Simulation summary

formula	symmetry	theory	result
Zr3Ta2C5	R-3m	r2SCAN	avg. Bader charge (Zr) 1.98 e; avg. Bader charge (Ta) 2.04 e; avg. Bader charge (C) -2.00 e
CsPuSF2	Cmcm	r2SCAN	avg. Bader charge (Cs) 0.91 e; avg. Bader charge (Pu) 2.01 e; avg. Bader charge (S) -1.30 e; avg. Bader charge (F) -0.81 e
12R-Ba₄CeMn₃O₁₂	-	r2SCAN+U	avg. Bader charge (Ba) 1.61 e; avg. Bader charge (Ce) 2.33 e; avg. Bader charge (Mn) 1.96 e; avg. Bader charge (O) -1.22 e
NaLiHg₂Cl₆	R3̄	r2SCAN+rVV10	avg. Bader charge (Na) 0.87 e; avg. Bader charge (Li) 0.91 e; avg. Bader charge (Hg) 0.92 e; avg. Bader charge (Cl) -0.60 e
rubidium carnallite (RbMgCl₃·6H₂O)	-	r2SCAN	avg. Bader charge (Rb) 0.87 e; avg. Bader charge (Mg) 1.79 e; avg. Bader charge (O) -1.28 e; avg. Bader charge (H) 0.62 e; avg. Bader charge (Cl) -0.79 e
Sr2ScPd4Sb3	P-4m2	r2SCAN	avg. Bader charge (Sr) 1.40 e; avg. Bader charge (Sc) 1.50 e; avg. Bader charge (Pd) -0.85 e; avg. Bader charge (Sb) -0.30 e
KScF4	C2/m	r2SCAN	avg. Bader charge (K) 0.91 e; avg. Bader charge (Sc) 2.25 e; avg. Bader charge (F) -0.79 e
K3TeF	Pm-3m	r2SCAN+rVV10	avg. Bader charge (K) 0.80 e; avg. Bader charge (Te) -1.52 e; avg. Bader charge (F) -0.88 e
BaRh₂Sn₂	P2₁/c	r2SCAN	avg. Bader charge (Ba) 1.33 e; avg. Bader charge (Rh) -0.87 e; avg. Bader charge (Sn) 0.20 e
C₁₂H₈CaN₂O₆	P2₁/c	r2SCAN+rVV10	avg. Bader charge (Ca) 1.68 e; avg. Bader charge (C) 0.44 e; avg. Bader charge (O) -1.10 e; avg. Bader charge (N) -0.70 e; avg. Bader charge (H) 0.13 e
Hf2Ta4C3As3	C2/c	r2SCAN	avg. Bader charge (Hf) 1.81 e; avg. Bader charge (Ta) 1.60 e; avg. Bader charge (C) -2.06 e; avg. Bader charge (As) -1.29 e
Ni₂Pt₃	P1̄	r2SCAN	avg. Bader charge (Ni) 0.42 e; avg. Bader charge (Pt) -0.28 e
YNiRuGe₂	I4̄m2	r2SCAN	avg. Bader charge (Y) 1.74 e; avg. Bader charge (Ni) -0.25 e; avg. Bader charge (Ru) -0.66 e; avg. Bader charge (Ge) -0.42 e
YMgZn₁₀	Pmmm	r2SCAN	avg. Bader charge (Y) 1.62 e; avg. Bader charge (Mg) 1.56 e; avg. Bader charge (Zn) -0.32 e
CdMnTeO6	P-31c	r2SCAN+U	avg. Bader charge (Cd) 1.46 e; avg. Bader charge (Mn) 2.02 e; avg. Bader charge (Te) 3.42 e; avg. Bader charge (O) -1.15 e
Ce₄Mg₇Ge₆	C2/m	r2SCAN	avg. Bader charge (Ce) 1.34 e; avg. Bader charge (Mg) 1.47 e; avg. Bader charge (Ge) -2.61 e
AgHg₂O₂(NO₃)	Pnma	r2SCAN+rVV10	avg. Bader charge (Ag) 0.69 e; avg. Bader charge (Hg) 1.01 e; avg. Bader charge (N) 0.90 e; avg. Bader charge (O) -0.72 e
Pd₂PtIn	Pmmn	r2SCAN	avg. Bader charge (Pd) -0.19 e; avg. Bader charge (Pt) -0.54 e; avg. Bader charge (In) 0.93 e
LuZrSb	I4/mmm	r2SCAN	avg. Bader charge (Lu) 1.43 e; avg. Bader charge (Zr) 0.57 e; avg. Bader charge (Sb) -2.00 e
CsAgCuCl₄	P2₁/m	r2SCAN+U+rVV10	avg. Bader charge (Cs) 0.88 e; avg. Bader charge (Ag) 0.65 e; avg. Bader charge (Cu) 0.92 e; avg. Bader charge (Cl) -0.61 e
Ba₂Mg₂Zn₃	C2/m	r2SCAN	avg. Bader charge (Ba) 0.92 e; avg. Bader charge (Mg) 0.99 e; avg. Bader charge (Zn) -1.27 e
Cu2TiS3	P21/m	r2SCAN+rVV10	avg. Bader charge (Cu) 0.45 e; avg. Bader charge (Ti) 1.73 e; avg. Bader charge (S) -0.87 e
AlV₂Te₄	Fd3̄m	r2SCAN+rVV10	avg. Bader charge (Al) 1.97 e; avg. Bader charge (V) 1.12 e; avg. Bader charge (Te) -1.05 e
NiSnSb	Pmn2₁	r2SCAN	avg. Bader charge (Ni) -0.43 e; avg. Bader charge (Sn) 0.38 e; avg. Bader charge (Sb) 0.05 e
HfZr₂Rh	Cmcm	r2SCAN	avg. Bader charge (Hf) 0.80 e; avg. Bader charge (Zr) 0.68 e; avg. Bader charge (Rh) -2.16 e
C7H9Br4NTi	Aea2	r2SCAN+rVV10	avg. Bader charge (N) -1.38 e; avg. Bader charge (H) 0.06 e; avg. Bader charge (Ti) 1.94 e; avg. Bader charge (C) 0.13 e; avg. Bader charge (Br) -0.51 e
ordered In₁.₅Ga₁.₅Sn₄	Immm	r2SCAN	avg. Bader charge (In) 0.18 e; avg. Bader charge (Ga) -0.06 e; avg. Bader charge (Sn) -0.04 e
La₄BiPSe₂	P2/m	r2SCAN+rVV10	avg. Bader charge (La) 1.59 e; avg. Bader charge (Bi) -1.58 e; avg. Bader charge (P) -1.87 e; avg. Bader charge (Se) -1.46 e
RaYb₂F₈	C2/m	r2SCAN	avg. Bader charge (Ra) 1.79 e; avg. Bader charge (Yb) 2.35 e; avg. Bader charge (F) -0.81 e
Ti₃Ta₂Mo	P1̄	r2SCAN	avg. Bader charge (Ti) 0.85 e; avg. Bader charge (Ta) -0.55 e; avg. Bader charge (Mo) -1.47 e
1T-PtS2	P-3m1	r2SCAN+rVV10	avg. Bader charge (Pt) 0.53 e; avg. Bader charge (S) -0.26 e
Rh4IrAl5	P4/mmm	r2SCAN	avg. Bader charge (Rh) -2.07 e; avg. Bader charge (Ir) -2.40 e; avg. Bader charge (Al) 2.14 e